Simulation summary

| crystal | symmetry | system | method | remark | result |
|---|---|---|---|---|---|
| tetragonal BST 50/50 | I4mm | sheared by +1.8% between the [100] and [001] axes | PBEsol | doubtful: the cells may differ in a second way, such as a distortion that only some of them made, so their differences needn't come from the stated change | avg. NN distance r_NN 2.060 angstrom; distance from barium to the closest atom in its first coordination shell 2.742 angstrom; longest Ba–neighbour distance in the first coordination sphere 2.867 angstrom |
| monoclinic NiPtFe2 | P2/m | under biaxial strain of +1.5% in the (001) plane, other dimensions fixed | PBE | - | avg. NN distance r_NN 2.638 angstrom; distance from iron to the closest atom in its first coordination shell 2.638 angstrom; longest Fe–neighbour distance in the first coordination sphere 2.703 angstrom |
| cubic V3Ge | Pm-3n | in the V3Sn lattice | PBE | - | avg. NN distance r_NN 2.556 angstrom; mean Ge-site bond distance (CN = 12) 2.776 angstrom |
| orthorhombic ZnHg2Te3 | Imm2 | under biaxial strain of +1.5% in the (010) plane, other dimensions fixed | LDA | - | avg. NN distance r_NN 2.687 angstrom; distance from zinc to the closest atom in its first coordination shell 2.617 angstrom; longest Zn–neighbour distance in the first coordination sphere 2.662 angstrom |
| trigonal Pt6GeSi2 | P31m | under biaxial strain of +2.25% in the (0001) plane, other dimensions fixed | PBEsol | doubtful: the cells may differ in a second way, such as a distortion that only some of them made, so their differences needn't come from the stated change | avg. NN distance r_NN 2.439 angstrom; distance from silicon to the closest atom in its first coordination shell 2.392 angstrom; longest Si–neighbour distance in the first coordination sphere 2.392 angstrom |
| orthorhombic Zn5Se3Te2 | Imm2 | +2% [001] uniaxial strain, lateral dimensions fixed | r2SCAN | - | avg. NN distance r_NN 2.504 angstrom; distance from zinc to the closest atom in its first coordination shell 2.468 angstrom; longest Zn–neighbour distance in the first coordination sphere 2.653 angstrom |
| hexagonal CrLaGe3 | P6_3/mmc | under biaxial strain of -3% in the (0001) plane, other dimensions fixed | PBEsol | - | avg. NN distance r_NN 2.536 angstrom; distance from chromium to the closest atom in its first coordination shell 2.424 angstrom; longest Cr–neighbour distance in the first coordination sphere 2.424 angstrom |
| diantimony tritelluride | - | two-dimensional structure | PBE | - | avg. NN distance r_NN 2.927 angstrom; thickness between the outermost atoms 6.517 angstrom; unit-cell parameter a 4.296 angstrom; lattice parameter b 10.79 angstrom; average distance from the Te site to its first coordination shell 2.979 angstrom |